Simulation summary

[r²SCAN] H-doped Cu Σ5 (210)[001] symmetric tilt grain boundary (fcc), area per solute atom of 0.86 nm² (remark: this method missed its lab check): lowest segregation energy, referenced to an interstitial site in bulk Cu (negative values favour segregation) = -0.28 eV